r2SCAN+rVV10 predicts that tetragonal Ba₂TeF₂ [I4/mmm, tetragonal] (at T = 600 K) has a lattice thermal conductivity along the a axis within a single 100 nm grain of 1.8 W m-1 K-1, a lattice thermal conductivity along the b axis within a single 100 nm grain of 1.8 W m-1 K-1 and a c-axis κph within one 100 nm crystallite of 0.94 W m-1 K-1.